Simulation summary

Formula, Symmetry, Case, Method, Remark, Result
α-quartz germanium(IV) oxide, P3121, "Y on the Ge site (YGe), charge 0, spin 1/2, about C1 symmetry, nucleus: Ge with 4 O at 1.74 Å, 3.69 Å from the atom with the most spin", r2SCAN on HSE06 geometries, "a lower, rearranged state exists; the sign means little, as η is near 1", ⁷³Ge NQCC (eQV_zz/h) 10.0 MHz
cubic yttrium sesquioxide, -, "Ge-O pair (Ge(Y)–O(i)), charge +2, spin 1/2, on the Y site with 6 O at a mean 2.28 Å, about C1 symmetry, nucleus: Ge with 5 O at 1.80 to 1.97 Å, part of the defect, 3.09 Å from the atom with the most spin", r2SCAN on HSE06 geometries, -, ⁷³Ge NQCC (eQV_zz/h) -29.6 MHz; ∫(ρ↑ − ρ↓) dV over the atom's Voronoi cell -0.004 electrons
w-aluminium nitride, -, "Ge-Ge pair (GeAl–GeAl), charge +1, spin 1/2, about Cs symmetry, nucleus: Ge with 4 N at 1.94 to 2.20 Å, part of the defect and with the most spin", r2SCAN on HSE06 geometries, this charge is never the stable one, ⁷³Ge NQCC (eQV_zz/h) 12.1 MHz; ∫(ρ↑ − ρ↓) dV over the atom's Voronoi cell 0.296 electrons